Computed values

S on the Mo site at the tetragonal MoSi2(110)/Ru(0001) coincidence interface (one solute atom per 1.24 nm², matched at 7:19 surface cells, rotated by 4.2°, Ru strained by 1.6% and 1.3%) was studied in r2SCAN (remark: not checked against measurements; an idealized interface, with no sites tried inside the Ru), where its minimum segregation energy over all sites, relative to a substitutional site in bulk MoSi2 (negative if bound) equals -3.38 eV. Within HSE06, Se at the As position in tetragonal ordered AlSb0.5As0.5 in P-4m2 (an ordered alloy, with the pure elements as reservoirs) (remark: not checked against measurements) is found to have a defect formation energy E^f for a mid-gap Fermi level of -0.24 eV, a stable charge state q at midgap EF of 1 e and a charge-state +1 formation energy (EF at the VB maximum) of -0.92 eV.